Calculated properties

* F on O's site in amorphous InGaZnO4, at an O site originally bonded to Ga at 1.83 Å, Zn at 1.93 Å, Zn at 1.96 Å: DD-PBE0 (remark: a learned potential made the glass; not checked against measurements; one site in one model; includes a lasting rearrangement of the glass) Fermi level, counted upwards from the conduction band minimum, at which the ion takes two electrons and parts into a neutral O vacancy and a distant ion (charge +1) 0.36 eV